Calculated properties

[DFT (PBEsol)] Ca3Tl5 in Cmcm, r2SCAN structure, axes b < a < c: ballistic conductance per area (across the (111) plane) = 0.296 ×10¹⁵ S/m²
[one-shot HSE06 on r2SCAN+rVV10 orbitals and geometries] a free-standing (101) film of 8 cation layers cut from polar orthorhombic (Pca21) Hf0.5Zr0.5O2, polar axis c, Hf and Zr in alternate planes, with 1 × (O²⁻ added on the positive face and O²⁻ taken off on the negative face) per 37 Å² cell (remark: this method missed its lab check; it may have no barrier to the lower form; only metastable; the k-mesh can miss a band edge): ionisation energy (from the bulk band edge, polarization's positive face) = 8.28 eV, ionisation energy (from the bulk band edge, polarization's negative face) = 5.85 eV
[r2SCAN on r2SCAN+rVV10 geometries] gaseous tin tetrachloride (SnCl4), Cl atom (bonded to Sn; one of 4 alike), isolated molecule: Bader charge of Cl (ground state) = -0.51 e, Bader charge of Cl (with the core hole, counting its charge) = 0.15 e
[r2SCAN ΔSCF on HSE06 geometries] a-Al2O3-coated a-SiO2, Al atom (bonded to 4 O at 1.71 to 1.82 Å; 2.8 Å from the defect's centre; 3.0 Å into the amorphous Al2O3 from the interface) at an O vacancy with added H (charge +1; 0.3 Å into the amorphous Al2O3 from the interface) in a stack (remark: atoms' shifts narrowly missed their lab check; one small model of the interface; includes a wider rearrangement of the stack; the frozen core made Al's shifts 12% off in test molecules): core-level Al 2p binding-energy shift (relative to the same atom without the defect) = 1.32 eV
[HSE06 on r2SCAN+rVV10 geometries] zb-AlN:Cr with Cr on 33.3% of cation sites, stress-free, one quasi-random Al32Cr16N48 cell (remark: not checked against measurements; a structure has almost no gap, so the k-mesh may be too coarse; an electronic state is unsure): energy relative to the wurtzite phase = 26.1 meV per formula unit
[r2SCAN ΔSCF] TiN(001)/m-HfO2(010)/TiN(001) stack with 3.7 extra O atoms per nm², O atom (bonded to 1 Ti at 1.97 Å and 3 Hf at 2.10 to 2.82 Å; 3.1 Å from the defect's centre; 2.1 Å into the monoclinic HfO2(010) from the electrode's outer plane) at an N vacancy (in the electrode's outer plane) in a stack (remark: atoms' shifts narrowly missed their lab check; one small model of the interface; the oxide's binding energies are probably too high): core-level O 1s binding energy (from the Fermi level, calibrated to one measured line) = 530.50 eV
[r2SCAN meta-GGA] non-crystalline In–Ga–Zn oxide with [In]:[Ga]:[Zn] = 3:2:1, O atom (bonded to 1 In, 1 Ga and 1 Zn; 3.17 Å from the defect) at an O vacancy holding two H (charge +2; as one H on metal and a hydroxyl; the missing O was bonded to 2 In and 1 Zn; nearest metals In at 1.9 Å, Zn at 2.3 Å, In at 2.6 Å, Ga at 2.9 Å and Ga at 3.3 Å) (remark: such values missed their lab check; a learned potential made the glass): quadrupole coupling C_Q of ¹⁷O = -5.21 MHz, field-gradient asymmetry η = 0.82
[HSE06 hybrid DFT] cubic Y2O3 in Ia-3, As on Y's site, on the 8a site with 6 O neighbours at a mean 2.28 Å: distance from the As atom to its nearest neighbour, O (charge +2) = 1.90 Å, displacement of the As atom from the lattice site (charge +2) = 0.00 Å, distance from the As atom to its nearest neighbour, O (charge 0) = 1.85 Å, displacement of the As atom from the lattice site (charge 0) = 0.41 Å, distance from the As atom to its nearest neighbour, O (charge -2) = 2.13 Å, displacement of the As atom from the lattice site (charge -2) = 0.97 Å
[r2SCAN meta-GGA] amorphous In-Zn oxide (In:Zn = 1:2), O atom (neighbours Zn at 1.99 Å (which has 4 O), Zn at 2.02 Å (4 O), Zn at 2.07 Å (4 O), In at 2.25 Å (5 O); 3.0 Å from the defect) at an O vacancy (charge +1; the missing O was bonded to 2 In and 1 Zn; nearest metals Zn at 1.7 Å, In at 1.8 Å, In at 2.3 Å, In at 3.3 Å and Zn at 3.6 Å) (remark: not checked against measurements; a learned potential made the glass; this form is never the stable one in HSE06): isotropic ¹⁷O hyperfine coupling = -38.4 MHz, principal ¹⁷O hyperfine value (smallest in size) = -23.6 MHz, principal ¹⁷O hyperfine value (middle in size) = -23.8 MHz, principal ¹⁷O hyperfine value (largest in size) = -67.9 MHz
[scalar-relativistic ωB97M-V] free pair of neutral carbon and silver atoms, lowest electronic state found, relative to the separate atoms (remark: not checked against measurements): interaction energy (0.15 Å apart) = 9286.7 eV, interaction energy (0.2 Å apart) = 5469.0 eV, interaction energy (0.25 Å apart) = 3437.8 eV, interaction energy (0.3 Å apart) = 2249.5 eV, interaction energy (0.35 Å apart) = 1532.8 eV, interaction energy (0.4 Å apart) = 1086.3 eV
[LAK on r2SCAN geometries] a-InGaZnO4, O atom (bonded to 2 In, 1 Ga and 1 Zn; to 3 In, 1 Ga and 1 Zn without the defect; 2.33 Å from the defect) at an O vacancy (charge +2; the missing O was bonded to 3 In and 1 Ga; nearest metals Ga at 2.1 Å, In at 2.3 Å, In at 2.4 Å, In at 2.5 Å and Zn at 3.1 Å) (remark: such values missed their lab check; a learned potential made the glass; includes a lasting rearrangement of the glass): quadrupole coupling C_Q of ¹⁷O = -1.59 MHz
[detailed balance with unit sticking on rev-vdW-DF2] SiCl3I adsorbed on Si-terminated C49-TiSi2(021) (axes a < c < b) (remark: this method missed its lab check on binding energies): log10 of the desorption rate constant in s⁻¹ (200 °C) = 12.8, log10 of the desorption rate constant in s⁻¹ (300 °C) = 13.4, log10 of the desorption rate constant in s⁻¹ (400 °C) = 13.7